amorphous InGaZnO4 of low density (5.53 g/cm³), Zn atom (bonded to 3 O at 1.81 to 2.04 Å), defect-free, quenched sample 3
functional: r2SCAN with semicore states
remark: such values missed their lab check; a learned potential made the glass
quadrupole coupling C_Q of ⁶⁷Zn: 55.7 MHz